| Formula | Symmetry | Case | Functional | Result |
|---|---|---|---|---|
| Sr2CaBN3(110) surface | #123 | slab thickness = 13.0 Å | r2SCAN | electron affinity χ 1.35 eV |
| NbW3S6Se2 | #156 | neutral V_Nb center, 48-atom supercell | LDA | density of electronic states g(E) within roughly 0.4 eV on either side of the Fermi level 0.152 states/eV per atom |
| KBaTa2O6 | #225 | neutral K_i center, 30-atom supercell | HSE06 | density of electronic states g(E) within roughly 0.4 eV on either side of the Fermi level 0.162 states/eV per atom |
| Cd4HgS3Se2 | #8 | Cu_Cd center (next to 4 Se), substituted fraction x = 1/12 | r2SCAN | substitution energy 1.55 eV |
| Ge5Si2C | #6 | Al_Ge center (site 4 of 5), doped with 5% aluminum | GFN1-xTB (tight binding) | density of electronic states g(E) within roughly 0.4 eV on either side of the Fermi level 0.308 states/eV per atom |
| MnFe2Ni(11-20) surface | #166 | slab thickness = 3.6 Å | HSE06 | calculated VBM–CBM gap 0.00 eV |
| weberite-type Na2Te2O7 | - | Mg_Na center (site 1 of 2), substituted fraction x = 1/8 | r2SCAN+D3(BJ) | calculated largest eigenvalue gap in the neighborhood of the Fermi level 1.390 eV; calculated energy of the lowest unoccupied state relative to the highest occupied state 0.000 eV |
| MnPd2Au3Ni6 | #25 | - | PBEsol | mean atomic volume 13.1 A^3/atom |